First-principles data

Crystal; Symmetry; Theory; Theoretical min. direct gap (G0W0, incl. SOC) [eV]; Lowest direct bandgap relative to the fundamental bandgap (one-shot GW with spin-orbit interaction) [eV]
hexagonal ScAlCO; P6_3mc; G0W0 from r2SCAN; 3.76; 1.19
tetragonal KBiF4; P4/mmm; G0W0 from r2SCAN (with r2SCAN's spin-orbit coupling added); 7.45; 1.47
monoclinic ordered Ba3Sb0.5P1.5; P2_1/m; G0W0 from r2SCAN (with r2SCAN's spin-orbit coupling added); 1.37; 0.00
orthorhombic AlOF; Pmmn; G0W0 from r2SCAN; 9.71; 0.00
rhombohedral RbInO2; R-3m; G0W0 from r2SCAN (with r2SCAN's spin-orbit coupling added); 4.27; 0.17
trigonal ordered Cd0.2Zn0.8S; P3m1; G0W0 from r2SCAN (with r2SCAN's spin-orbit coupling added); 2.83; 0.00
tetragonal TlLaF4; P4/mmm; G0W0 from r2SCAN (with r2SCAN's spin-orbit coupling added); 6.88; 0.32